When monoclinic Mg3PdGa3 [No. 12] is calculated with r2SCAN, the real permittivity ε′ at 633 nm is -13 and the dielectric loss factor ε″ at 633 nm wavelength is 27.
We ran r2SCAN on MnNiRuGe [F-43m] and found that its real permittivity ε′ at 633 nm is 9.1 and its dielectric loss factor ε″ at 633 nm wavelength is 21.
We ran r2SCAN on tetragonal Ba3Pd2O7 [No. 139] and found that its real permittivity ε′ at 633 nm is 1.4 and its dielectric loss factor ε″ at 633 nm wavelength is 4.7.
When cubic Mg3Ir2Si [No. 227] is calculated with r2SCAN, the real permittivity ε′ at 633 nm is 7.2 and the dielectric loss factor ε″ at 633 nm wavelength is 21.
When tetragonal Ho2Au2Sn [No. 136] is calculated with r2SCAN, the real permittivity ε′ at 633 nm is 0.88 and the dielectric loss factor ε″ at 633 nm wavelength is 23.
We ran r2SCAN on orthorhombic ScHf2Ni4Ge2Si2 [No. 71] and found that its real permittivity ε′ at 633 nm is 6.8 and its dielectric loss factor ε″ at 633 nm wavelength is 20.
When YPdIn5 [P4/mmm] is calculated with r2SCAN, the real permittivity ε′ at 633 nm is -10 and the dielectric loss factor ε″ at 633 nm wavelength is 30.
We ran r2SCAN on hexagonal Pd6GeAs2 [No. 189] and found that its real permittivity ε′ at 633 nm is -0.52 and its dielectric loss factor ε″ at 633 nm wavelength is 28.
We ran r2SCAN on monoclinic BaAu2Al3 [No. 12] and found that its real permittivity ε′ at 633 nm is -7.9 and its dielectric loss factor ε″ at 633 nm wavelength is 18.
When cubic YB6 [No. 221] is calculated with r2SCAN, the real permittivity ε′ at 633 nm is 0.83 and the dielectric loss factor ε″ at 633 nm wavelength is 1.0.
When rhombohedral Ca3Ni2Zn7 [No. 166] is calculated with r2SCAN, the real permittivity ε′ at 633 nm is -8.7 and the dielectric loss factor ε″ at 633 nm wavelength is 14.
We ran r2SCAN on tetragonal SrNiGa [No. 129] and found that its real permittivity ε′ at 633 nm is -2.9 and its dielectric loss factor ε″ at 633 nm wavelength is 10.
We ran r2SCAN on orthorhombic SrMgAl [No. 62] and found that its real permittivity ε′ at 633 nm is -11 and its dielectric loss factor ε″ at 633 nm wavelength is 18.
When monoclinic Sr2Ag2Sn [No. 15] is calculated with r2SCAN, the real permittivity ε′ at 633 nm is -4.3 and the dielectric loss factor ε″ at 633 nm wavelength is 18.
When tetragonal V5S4 [No. 87] is calculated with r2SCAN, the real permittivity ε′ at 633 nm is 2.8 and the dielectric loss factor ε″ at 633 nm wavelength is 19.
When Mg6IrPt5 [Cmmm] is calculated with r2SCAN, the real permittivity ε′ at 633 nm is -12 and the dielectric loss factor ε″ at 633 nm wavelength is 17.
When trigonal Ba3InSn8 [No. 156] is calculated with r2SCAN, the real permittivity ε′ at 633 nm is -13 and the dielectric loss factor ε″ at 633 nm wavelength is 24.
We ran r2SCAN on orthorhombic Sc6Ru5 [No. 71] and found that its real permittivity ε′ at 633 nm is 2.9 and its dielectric loss factor ε″ at 633 nm wavelength is 13.
We ran r2SCAN on Li2Pd5Sn [I4/mmm] and found that its real permittivity ε′ at 633 nm is -3.3 and its dielectric loss factor ε″ at 633 nm wavelength is 18.
We ran r2SCAN on cubic TiRhIrZn [No. 216] and found that its real permittivity ε′ at 633 nm is 2.4 and its dielectric loss factor ε″ at 633 nm wavelength is 22.
We ran r2SCAN on orthorhombic WFeB2 [No. 38] and found that its real permittivity ε′ at 633 nm is 0.63 and its dielectric loss factor ε″ at 633 nm wavelength is 25.
We ran r2SCAN on hexagonal K3NaOs2O9 [No. 194] and found that its real permittivity ε′ at 633 nm is 4.7 and its dielectric loss factor ε″ at 633 nm wavelength is 0.15.
When tetragonal Ru2MnGa [No. 123] is calculated with r2SCAN, the real permittivity ε′ at 633 nm is 0.24 and the dielectric loss factor ε″ at 633 nm wavelength is 18.
We ran r2SCAN on tetragonal La2Au4Sn3Ge [No. 115] and found that its real permittivity ε′ at 633 nm is -1.4 and its dielectric loss factor ε″ at 633 nm wavelength is 22.